{"compound": "ThTa2O7", "space_group": "No. 12", "system": "gap: G0W0, wavelength: 589, thickness: 500", "method": "an independent-particle absorption spectrum (r2SCAN, shifted to G0W0's gap)", "theoretical optical absorption edge minus bandgap [eV]": 0.66, "589 nm refractive index": 2.16, "birefringence (λ = 589 nm)": 0.103}
{"compound": "Ta2Ni3S8", "space_group": "Pbam", "method": "derived from AMSET without the carriers' screening of phonons (r2SCAN's bands fitted to HSE06's, with spin-orbit coupling), and from the phonons' Boltzmann equation (r2SCAN)", "peak p-type ZT at 300 K with the calculated lattice thermal conductivity": 0.0269}
{"compound": "NaZnSb2", "space_group": "Pmmn", "method": "r2SCAN+rVV10, with independent particles", "365 nm k value of the film": 2.16, "n_film(365 nm)": 3.13}
{"compound": "(001) Ca5GeSi2 surface", "space_group": "No. 140", "method": "GGA-PBEsol", "electron work function [eV]": 3.86}